Simulation summary

## NaGaTe2 (I-42d)
r²SCAN results
formation energy: -0.72 eV per atom

## NaCa2SbO (P4/mmm)
WC results
formation energy: -1.77 eV per atom

## C4 Mo1 Nb1 W2 (No. 35)
HSE06 results
formation energy: -0.20 eV per atom

## ordered LiTa0.5Nb0.5O3 (No. 1)
MACE-MPA-0 (machine-learned potential) results
formation energy: -2.72 eV per atom